{"compound": "CaMgSbI", "system": "2D sheet, bilayer, 180° twist, I on top of I", "method": "HSEsol", "calculated Eg^dir [eV]": 2.741}
{"compound": "Ni6SnSb", "space_group": "P-3m1", "system": "(2+2) SL", "method": "DFT (PBEsol)", "formation enthalpy [eV atom⁻¹]": -0.21}
{"compound": "HfSnTe4", "space_group": "P3m1", "system": "2 + 2 superlattice", "method": "DFT (PBEsol)", "electronic density of states near the Fermi level (within about 0.4 eV) [states/eV per atom]": 0.426}
{"compound": "Zn2CrWN4", "space_group": "P3m1", "system": "(2+2) SL", "method": "PBEsol+DMFT", "maximum long-time d-shell magnetic moment in the paramagnetic phase [μB]": 0.189, "largest instantaneous d-electron local moment [μB]": 1.889, "mass enhancement m*/m": 1.400}
{"compound": "Au2MnRhS4", "space_group": "P2", "system": "(1+1) SL", "method": "AM05", "magnetic moment [μB per atom]": 0.25}
{"compound": "AuAg", "space_group": "R-3m", "method": "WC", "electronic density of states near the Fermi level (within about 0.4 eV) [states/eV per atom]": 0.279}
{"compound": "BaSiGe", "space_group": "P2/m", "system": "(1+1) SL", "method": "DFT (PBEsol)", "power reflection coefficient at 589 nm [%]": 47.12, "extinction coefficient at 589 nm": 2.483, "index of refraction n for 193 nm light": 0.722, "extinction coefficient at 193 nm": 2.122}
{"compound": "Sr2CdNBi", "space_group": "P4/mmm", "method": "TASK", "electronic density of states near the Fermi level (within about 0.4 eV) [states/eV per atom]": 0.118}
{"compound": "Rb2AgCuTe2", "space_group": "P-6m2", "method": "vdW-DF-cx", "volume [Å^3/atom]": 31.6}
{"compound": "Zr3Ti3CN2", "space_group": "P31m", "system": "(1+1) SL", "method": "HSE06 hybrid DFT", "remark": "doubtful", "volume [Å^3/atom]": 14.5}
{"compound": "Ba3STeSe", "space_group": "P2/c", "system": "(2+2) SL", "method": "HSE06 hybrid DFT", "volume [Å^3/atom]": 37.5}
{"compound": "ZrScAl", "space_group": "P3m1", "system": "(2+2) SL", "method": "r2SCAN meta-GGA", "electronic density of states near the Fermi level (within about 0.4 eV) [states/eV per atom]": 0.972}
{"compound": "ZrRu2Si2", "space_group": "I4/mmm", "method": "DFT (PBEsol)", "electronic density of states near the Fermi level (within about 0.4 eV) [states/eV per atom]": 0.461, "Voigt–Reuss–Hill shear modulus [GPa]": 84.22, "VRH-averaged elastic modulus E [GPa]": 222.0, "elastic stiffness coefficient c11 [GPa]": 306.4, "elastic stiffness coefficient c12 [GPa]": 150.6, "elastic stiffness coefficient c13 [GPa]": 150.6}
{"compound": "ZrV2Mn", "space_group": "P4/mmm", "method": "MACE-MPA-0 (machine-learned potential)", "volume [Å^3/atom]": 15.0}
{"compound": "NaAgCd2In2S6", "space_group": "Pm", "system": "(1+1) SL", "method": "HSE06 hybrid DFT", "volume [Å^3/atom]": 25.7}
{"compound": "CaPt2BiSb", "space_group": "P21/m", "method": "DFT (PBEsol)", "formation enthalpy [eV atom⁻¹]": -0.63}